DFT results

Mg6In2N (Fm-3m), (111) surface, 20.4 Å film
functional: DFT (LDA)
work function: 4.14 eV

PtAu3 (R-3m), (11-20) surface, 5.7 Å film
functional: DFT-HSE06
work function: 4.96 eV

SrMgAg2Zn2 (P-3m1), (10-10) surface, 11.7 Å film
functional: DFT-PBEsol
work function: 4.02 eV

CoGe2 (I4/mcm), (101) surface plane, 5.6 Å film
functional: HSEsol
work function: 4.75 eV

ZrPd5In4 (P4/mmm), (101) surface plane, 6.5 Å film
functional: DFT-PBEsol
work function: 4.37 eV

V3S4 (C2/m), (110) surface, 6.1 Å film
functional: DFT-PBEsol
remark: not the ground state
work function: 4.93 eV

rock-salt ScSe, (110) surface plane, 3.8 Å film
functional: DFT-PBEsol
work function: 3.26 eV

Mn5Al (Cmmm), (100) surface plane, 5.8 Å film
functional: DFT-PBEsol
remark: doubtful
work function: 5.01 eV

Hf4TaN4 (I4/m), (101) surface plane, 11.4 Å film
functional: DFT-r2SCAN
work function: 3.42 eV

Cr2B, (010)-oriented film, about 7 Å thick, with Fe for the outermost Cr
functional: DFT-r2SCAN
remark: doubtful
work function: 4.21 eV

ordered Ba0.5Sr1.5Cu (C2/m), (110) surface plane, 8.3 Å film
functional: vdW-DF2
work function: 2.89 eV

CrAu8Ag2 (P-1), (100) surface, 9.8 Å film
functional: DFT-HSE06
remark: not the ground state
work function: 4.75 eV

ScZrS (P4/nmm), (100) surface plane, 9.0 Å film
functional: DFT-HSE06
work function: 3.15 eV

Sc2Ti2Sn2O (I4/mmm), (100) surface plane, 6.2 Å film
functional: DFT-HSE06
work function: 3.80 eV

Ba4LaO5 (I4), (100) surface plane, 4.3 Å film
functional: DFT-PBEsol
work function: 1.98 eV

Rh2Ni (Pmmn), (001) surface plane, 15.5 Å film
functional: r²SCAN+rVV10
work function: 4.74 eV

Hf3Zn2 (P4/mmm), (101) surface plane, 6.3 Å film
functional: HISS
work function: 4.14 eV

La4SnSe3 (I4/mmm), (100) surface, 12.3 Å film
functional: DFT-PBEsol
work function: 2.93 eV

MgY2Ga2 (P4/mbm), (100) surface plane, 7.3 Å film
functional: DFT (LDA)
work function: 3.42 eV

Ca2MgRh3, (10-10) film, about 10 Å thick (on the ordered crystal's own axes), with Sr for the outermost Ca
functional: DFT-r2SCAN
work function: 2.50 eV

NiSn4 (P4/nbm), (100) surface plane, 6.3 Å film
functional: DFT-r2SCAN
work function: 4.49 eV

CeNi2As2 (P4/nmm), (100) surface, 8.3 Å film
functional: DFT-r2SCAN
work function: 4.07 eV

Zr4N, (110) film, about 11 Å thick, with Ti for the outermost Zr
functional: HSEsol
remark: doubtful: this k-mesh is coarse for a metal
work function: 3.23 eV

delafossite RhPdO2, (10-10) surface plane, 5.2 Å film
functional: DFT-r2SCAN
work function: 5.09 eV

WSi2C3 (I-4m2), (100) surface plane, 9.3 Å film
functional: DFT (LDA)
work function: 5.34 eV

MoMn2B4 (Immm), (100) surface plane, 6.0 Å film
functional: DFT-PBEsol
work function: 4.97 eV

TiIrGe (Pnma), (010) surface plane, 5.9 Å film
functional: DFT-HSE06
work function: 4.43 eV

Pd3CuGa2 (P4/mmm), (101) surface plane, 11.7 Å film
functional: DFT-PBEsol
work function: 4.48 eV

Ag8P (I4/mmm), (100) surface plane, 8.6 Å film
functional: DFT-HSE06
remark: doubtful
work function: 4.38 eV

Sc6Sn2O (Fm-3m), (111) surface plane, 20.5 Å film
functional: DFT-HSE06
work function: 3.87 eV

Si2Se, freestanding sheet
functional: DFT-PBEsol
work function: 4.69 eV

WRh8, (110)-oriented film, about 11 Å thick ({100} on the underlying cubic axes), with Pd for the outermost Rh
functional: DFT-HSE06
work function: 4.59 eV